First-principles data

| compound | symmetry | system | functional | remark | result |
|---|---|---|---|---|---|
| Y3Sc2AlN6 | Cm | - | PET-MAD-S 1.6 (machine-learned potential) | - | bulk modulus 150 GPa |
| ZnGeSi2P4 | I-4 | - | DFT-PBEsol | - | density of states within about 0.2 eV of the Fermi level 0.252 states/eV per atom |
| HfZr2TiO8 | P-42m | +0.75% biaxial strain in the (001) plane | DFT-PBE | - | energy relative to the unstrained cell 1.345 meV/atom; mean in-plane stress, positive in tension 2.774 GPa |
| Mg3Ag4In | R-3m | - | DFT-r2SCAN | - | lattice constant a 4.693 Å; lattice constant c 23.06 Å; density 7.013 g/cm³; mean distance to the nearest neighbour 2.839 Å; shortest distance from In to its first shell of neighbours 2.890 Å; longest distance from In to its first shell of neighbours 2.924 Å |
| antifluorite Rb2Se | - | ε_biax = +0.8% in the (110) plane | DFT-PBE | - | lowest optical phonon at the zone centre (negative if imaginary) 73.05 cm⁻¹; mean electronic relative permittivity 3.333; long-wavelength refractive index (mean over directions) 1.826 |
| Ba2ZrTiO6 | P4/mmm | at 8 GPa | DFT-PBE | - | volume 13.6 Å³/atom |
| ordered Ga0.5Al0.5P | R3m | - | PET-OMat-S+D3(BJ) (machine-learned potential) | - | bulk modulus 85 GPa |
| HfTiS2Se2 | - | sheet, +0.8% biaxial strain in its plane | DFT-r2SCAN | - | calculated band gap 0.47 eV |
| CdMg2Bi2 | P-3m1 | - | DFT-r2SCAN | - | density 6.690 g/cm³; mean distance to the nearest neighbour 2.981 Å; lattice constant a 4.706 Å; lattice constant c 7.493 Å; mean distance from the Cd site to its 6 nearest neighbours 3.208 Å |
| WTeMo2O12 | Cm | ε_biax = -0.5% in the (001) plane | HSE06@PBE | - | calculated smallest direct gap 2.469 eV |
| Sc3Ga2AlN6 | Cm | - | DFT-r2SCAN | - | lattice constant a 11.43 Å; lattice constant b 3.372 Å; lattice constant c 7.733 Å; density 4.327 g/cm³; mean distance to the nearest neighbour 1.971 Å; β of the conventional cell 97.10 ° |
| Zn6S5Se | P3m1 | ε_biax = -1% in the (0001) plane | DFT-PBEsol | - | mean electron mass 0.16 m_e |
| ordered Mg0.75Zn0.25O | R-3m | - | GW (G0W0@PBE) | - | calculated band gap 5.84 eV |
| HfZn2Ge | P4/mmm | - | DFT-PBEsol | without LO-TO splitting | top optical phonon 218 cm-1 |
| SrGeTeS6 | P-31m | - | DFT-PBE | - | energy of formation -0.29 eV/atom |
| Ga2AlN3 | P3m1 | +3% uniaxial strain along [11-20] | DFT (LDA) | - | lattice constant a 3.126 Å; lattice constant c 7.630 Å; density 5.256 g/cm³; mean distance to the nearest neighbour 1.906 Å; shortest distance from Al to its first shell of neighbours 1.879 Å; longest distance from Al to its first shell of neighbours 1.919 Å |
| ordered W0.5Mo0.5Ge0.5Si1.5 | Pm | - | DFT-PBEsol | - | volume 13.7 Å³/atom |
| Ru2Rh | Cmcm | [100] axis strained by -2.4%, remaining dimensions unchanged | PET-OMat-S (machine-learned potential) | - | energy relative to the unstrained cell 12.97 meV/atom; uniaxial stress, positive in tension -13.15 GPa |
| Sn2HfTiO6 | I4mm | - | SevenNet-0 (machine-learned potential) | - | energy of formation -2.43 eV/atom |
| InScO3 | R32 | - | SevenNet-0 (machine-learned potential) | - | elastic constant C44 61.29 GPa |
| ZrAgZnC2 | I-4m2 | (001) biaxial strain, ε∥ = -2.4%, ε⊥ = 0 | PET-OMAD-S (machine-learned potential) | without LO-TO splitting | top optical phonon 686 cm-1 |
| MgRuP2 | R3m | under 1 GPa | DFT-PBE | - | change in volume -1.196 % |
| GeP2Se4 | I-4m2 | - | DFT-PBE | - | volume 21.6 Å³/atom |
| TaW | Cmmm | - | MACE-MPA-0 (machine-learned potential) | - | energy relative to the Amm2 structure 4.60 meV/atom |